Computed values

PBEsol on HSE06 geometries run on m-ZrO2, niobium–strontium complex (Nb_Zr–Sr_Zr), charge 0, spin 1/2, about C1 symmetry, nucleus: Zr with 7 O at 2.03 to 2.25 Å, 3.12 Å from the atom with the most spin (remark: this charge is never the stable one; the isotropic part is numerically unsure by about 3 MHz; the isotropic part lacks core polarization) finished: isotropic ⁹¹Zr hyperfine coupling a = 4.47 MHz